HSE06-D3(BJ)//r²SCAN+rVV10 predicts that the etch step (*N)2(*NH)SiCl + HCl(g) + H2O(g) → (*N)(*NH)SiCl2 + *NH + H2O(g) (HCl breaking the Si-N back bond (to *N), with H2O as the proton's relay) on β-Si3N4(0001) with 6.0 NH2 and 6.0 NH per nm² (1.50 nm² cell) (remark: not checked against measurements; a proton is already shared or passed in the adsorbed state) has a co-adsorption energy of the two reactant molecules (negative if bound) of -1.80 eV.

HSE06-D3(BJ)//r²SCAN+rVV10 gives the etch step (*O)3Si(SH) + HF(g) + H2O(g) → (*O)3SiF + H2O(g) + H2S(g) (HF replacing SH, with H2O as the proton's relay) on SiO$_2$(101) surface in the α-cristobalite phase with a silanol number of 4.9 OH/nm² (single silanols) (lateral cell size: 1.63 nm²) (remark: not checked against measurements) a co-adsorption energy of the two reactant molecules (negative if bound) of -1.32 eV.